The reaction O-SiMe3* + AlMe2(OiPr) → O-AlMe(OiPr)* + SiMe4 (inhibitor's displacement; following O-H* + SiMe3(NMe2) → O-SiMe3* + HNMe2; the grafted Si is bonded to one O of the surface) on silanol-terminated SiO2(101) in the α-cristobalite structure, α_OH = 4.9 OH/nm² (single silanols only) (1.63 nm² supercell) was studied in r2SCAN+rVV10 (remark: not checked against measurements), where its adsorption energy of the reactant before it reacts (negative values mean binding) equals -1.62 eV, its reaction energy from separated reactants to separated products equals -1.31 eV, its energy of reaction from isolated reactants to isolated products, at the best site identified equals -1.60 eV, its reaction energy excluding product desorption (separated reactants to adsorbed products) equals -1.78 eV and its product desorption energy equals 0.46 eV.

Within r2SCAN+rVV10, the reaction Ge2H6(g) → GeH3* + GeH3* (dissociative adsorption; the two halves go to facing atoms of two dimer rows) at whichever two nearby dimer atoms give the lowest path (bare Si and bare Si) on clean Si(001)-(2×1) modelled with a four-dimer supercell (1.18 nm² supercell) (remark: not checked against measurements) is found to have an adsorption energy of the reactant before it reacts (negative values mean binding) of -0.71 eV and an E_rxn at the most stable site found (product vs. separated reactants) of -2.58 eV.